Calculated properties

[r2SCAN] orthorhombic WNiSi in Cmcm: total magnetic moment per atom = 0.00 μB per atom
[r2SCAN] rhombohedral Hg₂₄(B₃O₆)₃(BO₃)₅ in R3: total magnetic moment per atom = 0.00 μB per atom
[r2SCAN+rVV10] rhombohedral PbSnS₂ in R3̄m: total magnetic moment per atom = 0.00 μB per atom
[r2SCAN] BiHB2O5 in P1: total magnetic moment per atom = 0.00 μB per atom
[r2SCAN+rVV10] RaCaGe in P4/nmm: total magnetic moment per atom = 0.00 μB per atom
[r2SCAN] tetragonal BaMg₄Ge₂ in P4₂/mnm: total magnetic moment per atom = 0.00 μB per atom
[r2SCAN] KBiHf2O6 in Cm: total magnetic moment per atom = 0.00 μB per atom
[r2SCAN] IrPdP6 in C2/m: total magnetic moment per atom = 0.00 μB per atom
[r2SCAN+rVV10] rhombohedral Sn₂S₃ in R3̄: total magnetic moment per atom = 0.00 μB per atom
[HSE06] B8 BaO: total magnetic moment per atom = 0.00 μB per atom
[r2SCAN] cubic Na₂BaPb in F4̄3m: total magnetic moment per atom = 0.00 μB per atom
[r2SCAN+rVV10] monoclinic Ba₂BiSb₂ in C2/m: total magnetic moment per atom = 0.00 μB per atom